* Na2Cr2TiS6 in C2/m: r2SCAN √⟨u²⟩ per Cartesian component for Na at 0 K 0.072 Å, √⟨u²⟩ per Cartesian component for Cr at 0 K 0.044 Å, √⟨u²⟩ per Cartesian component for Ti at 0 K 0.052 Å, √⟨u²⟩ per Cartesian component for S at 0 K 0.050 Å
* Mg2(SO3)(SO4) in P-1: HSE06 electronic part of the relative permittivity (ε_el) 2.40, refractive index 1.55, double refraction 0.083, sub-bandgap reflectance 0.047, electronic polarizability volume 10.8 Å³ per formula unit
* PbFCl-type PrOCl in P4/nmm: r2SCAN square root of the c-axis mean-square displacement (MSD) of Pr at 298 K 0.077 Å, u_rms,⊥c(Pr, 298 K) 0.071 Å, square root of the c-axis mean-square displacement (MSD) of O at 298 K 0.091 Å, u_rms,⊥c(O, 298 K) 0.075 Å, square root of the c-axis mean-square displacement (MSD) of Cl at 298 K 0.097 Å, u_rms,⊥c(Cl, 298 K) 0.114 Å
* YMgGa in P-62m, p-type transport: r2SCAN with spin–orbit coupling (remark: The undoped crystal's own electrons and holes change the coefficient by 10 μV/K or more up to 10²⁰ per cm³ at 300 K, up to 10²¹ at 600 K and up to 10²¹ at 900 K, and the second set's often at heavier doping and lower temperature too. Those values, of which some even have their sign reversed, hang on the overlap, and on giving electrons and holes the same relaxation time. r2SCAN can close a real gap. HSE06 gives these bands no gap) S at carrier concentration 1e+18 cm⁻³ and T = 900 K -29 uV/K, S at carrier concentration 1e+19 cm⁻³ and T = 900 K -29 uV/K, S at carrier concentration 1e+20 cm⁻³ and T = 900 K -22 uV/K, S at carrier concentration 1e+21 cm⁻³ and T = 900 K 48 uV/K
* MgCdGe2As4 in I-4: r2SCAN and r2SCAN+rVV10 highest infrared-active longitudinal optical mode frequency 314 1/cm
* BaCrO4 in P2_1/c: r2SCAN highest infrared-active longitudinal optical mode frequency 1005 1/cm
* Na4TiO4 in P-1: r2SCAN E_above_hull 0.0 meV per atom, E_coh 4.57 eV atom⁻¹, ρ 2.70 g/cc
* Al7BN8 in Cm: r2SCAN mean LO phonon frequency ω_LO 108 meV